DFT results

With r2SCAN+SOC, we obtain for the (110) surface of La2IrPd in P4/mmm (10.1 Å film) a near-Fermi-level density of states (DOS, window half-width ≈ 0.2 eV) of 0.603 states/eV per atom. With HSE06, we obtain for Zn substituting for Mg (site 2 of 3) in Mg3Cd3Se2Te4 in P3m1 (1 in 9) a calculated largest eigenvalue gap in the neighborhood of the Fermi level of 1.732 eV and a calculated energy separation between the highest filled and lowest empty states of 1.732 eV. With PBEsol+DMFT, we obtain for sulfur-site carbon in trigonal niobium(II) sulfide in P-3m1, No. 164 (1 in 18) a largest paramagnetic-state d-shell local moment at long times of 0.160 μB and a largest unscreened (instantaneous) d-shell local moment of 1.703 μB. With PBEsol, we obtain for Sn6Te3SeS4 in P1 a near-Fermi-level density of states (DOS, window half-width ≈ 0.4 eV) of 0.369 states/eV per atom and an energy of mixing ΔE_mix (reference states: Sn3Te2S2 and Sn3Se2S2, both in space group C2/m) of 3.707 meV/atom. Calculations on monoclinic MgZnGe4O10 in C2, No. 5 with r²SCAN yield an electron band mass of 0.30 m_0. With r²SCAN, we obtain for monoclinic Lu3ScH4O4Se4 in Cm, No. 8 (remark: doubtful) an orientationally averaged effective hole mass (harmonic average) of 0.740 m_0. Calculations on silver-site platinum (site 3 of 4) in triclinic Ag2TeS in P1, No. 1 (1 in 16) with HSE06 (remark: doubtful: it includes the strain energy of another functional's geometry) yield an energy of substitution of -0.06 eV. With LDA, we obtain for tungsten-site antimony (next to 4 S and 2 Se) in a sheet of WSSe (25% Sb) (remark: doubtful) a WF of 5.38 eV.